Calculated properties

Pd2Te3 in R-3, (11-20) surface, 10.6 Å film | BEEF-vdW | DOS near E_F (about ±0.2 eV) 0.503 states/eV per atom
rhombohedral GeAs2Te4 in R-3m, Sc_Te center (3-fold site), 1-in-16 replacement | r2SCAN+rVV10 | unit cell dimension a 4.072 Å | unit-cell edge length c 39.70 Å | mean dopant-site bond length (CN = 3) 2.913 Å | volume change per atom -2.194 %